Computed values

Calculations on Sc5MgIn3 (space group P63/mcm) (wavelength: 633, thickness: 10) with PBEsol, from the optical spectrum yield a plasma energy of the free electrons of 2.13 eV. Calculations on Ti4NbIn3 (space group I4/mmm) (wavelength: 633, thickness: 10) with r²SCAN, from the optical spectrum yield a plasma energy of the free electrons of 1.98 eV. Calculations on tetragonal YTiSi (space group P4/nmm) with r²SCAN, from the optical spectrum yield a plasma energy of the free electrons of 2.79 eV. With r²SCAN, from the optical spectrum, we obtain for hexagonal Ca2Rh12Sb7 (space group P-6) a plasma energy of the free electrons of 1.77 eV. Calculations on orthorhombic CrAl6 (space group Cmcm) (wavelength: 633, thickness: 10) with r²SCAN, from the optical spectrum yield a plasma energy of the free electrons of 2.26 eV. Calculations on orthorhombic Tm2Ir3Ga9 (space group Cmcm) with r²SCAN, from the optical spectrum yield a plasma energy of the free electrons of 3.59 eV. Calculations on rhombohedral ScZrNi2Sn2 (space group R3m) with r²SCAN, from the optical spectrum yield a plasma energy of the free electrons of 2.57 eV. Calculations on cubic SrPt6As2 (space group Pa-3) (wavelength: 532, thickness: 10) with PBEsol, from the optical spectrum yield a plasma energy of the free electrons of 1.75 eV. With r²SCAN, from the optical spectrum, we obtain for trigonal Ti6N (space group P-31m) a plasma energy of the free electrons of 2.24 eV. Calculations on rhombohedral ScTiNi2Sn2 (space group R3m) with r²SCAN+rVV10, from the optical spectrum yield a plasma energy of the free electrons of 2.58 eV. With r²SCAN, from the optical spectrum, we obtain for Zr3Mn4Ge4 (space group Immm) a plasma energy of the free electrons of 1.78 eV. Calculations on orthorhombic HoMnGe (space group Pnma) with r²SCAN, from the optical spectrum yield a plasma energy of the free electrons of 1.22 eV. Calculations on cubic Sc6Mg2N (space group Fm-3m) with r²SCAN, from the optical spectrum yield a plasma energy of the free electrons of 1.81 eV. Calculations on Nb3Cr3N (space group Fd-3m) (wavelength: 633, thickness: 10) with PBEsol, from the optical spectrum yield a plasma energy of the free electrons of 1.74 eV. Calculations on Sc3Hf5N8 (space group R-3m) with r²SCAN, from the optical spectrum yield a plasma energy of the free electrons of 6.93 eV. With r²SCAN+rVV10, from the optical spectrum, we obtain for tetragonal YCo2Ge2 (space group I4/mmm) a plasma energy of the free electrons of 3.58 eV. Calculations on TaGa3 (space group I4/mmm) (wavelength: 2880, thickness: 10) with r²SCAN, from the optical spectrum yield a plasma energy of the free electrons of 2.49 eV. Calculations on tetragonal Hf4CoGa (space group P4/nbm) with r²SCAN, from the optical spectrum yield a plasma energy of the free electrons of 3.23 eV. With r²SCAN, from the optical spectrum, we obtain for D023 HfAl3 a plasma energy of the free electrons of 4.65 eV. Calculations on hexagonal Ti3AsN2 (space group P63/mmc) with r²SCAN, from the optical spectrum yield a plasma energy of the free electrons of 4.52 eV. Calculations on Pd9Te4 (space group P21/c) with r²SCAN, from the optical spectrum yield a plasma energy of the free electrons of 1.57 eV. Calculations on Heusler ScCo2Sn with r²SCAN, from the optical spectrum yield a plasma energy of the free electrons of 3.77 eV. Calculations on orthorhombic Sr3Rh2O7 (space group Ccce) with r²SCAN, from the optical spectrum yield a plasma energy of the free electrons of 1.37 eV. With r²SCAN, from the optical spectrum, we obtain for tetragonal Nb3P (space group P42/n) a plasma energy of the free electrons of 2.01 eV.